Computed values

[r²SCAN+rVV10] Bi3In7 (space group #65): real part of the dielectric function at 633 nm = -32, ε″(633 nm) = 20
[DFT-r2SCAN] BaSi2 (space group P6/mmm): real part of the dielectric function at 633 nm = -4.0, ε″(633 nm) = 4.8
[DFT-r2SCAN] BaMgSn (space group #129): real part of the dielectric function at 633 nm = 15, ε″(633 nm) = 25
[DFT-r2SCAN] CoNbSc (space group #12): real part of the dielectric function at 633 nm = 5.7, ε″(633 nm) = 25
[DFT-r2SCAN] ErOs2Si2 (space group #139): real part of the dielectric function at 633 nm = -0.32, ε″(633 nm) = 7.6
[DFT-r2SCAN] CoRuGaSi (space group F-43m): real part of the dielectric function at 633 nm = 3.4, ε″(633 nm) = 17
[DFT-r2SCAN] GaInMg14 (space group #123): real part of the dielectric function at 633 nm = -31, ε″(633 nm) = 13
[DFT-r2SCAN] CrNb2V3 (space group #166): real part of the dielectric function at 633 nm = 1.6, ε″(633 nm) = 40
[DFT-r2SCAN] BiSc2Se (space group #166): real part of the dielectric function at 633 nm = 6.1, ε″(633 nm) = 11
[DFT-r2SCAN] MnRuTa2 (space group #225): real part of the dielectric function at 633 nm = 19, ε″(633 nm) = 28
[r²SCAN+rVV10] GeLa6P2Te3 (space group #12): real part of the dielectric function at 633 nm = 6.4, ε″(633 nm) = 3.9
[DFT-r2SCAN] Mg4RhPd2Au (space group R-3m): real part of the dielectric function at 633 nm = -10, ε″(633 nm) = 12
[DFT-r2SCAN] Ag5Al6Zn (space group #65): real part of the dielectric function at 633 nm = -23, ε″(633 nm) = 11
[DFT-r2SCAN] La3ScAl8 (space group R3m): real part of the dielectric function at 633 nm = -1.9, ε″(633 nm) = 28
[DFT-r2SCAN] C3S6ScTa6 (space group #12): real part of the dielectric function at 633 nm = 4.9, ε″(633 nm) = 7.2
[DFT-r2SCAN] V5Ru3 (space group Cmmm): real part of the dielectric function at 633 nm = 5.2, ε″(633 nm) = 34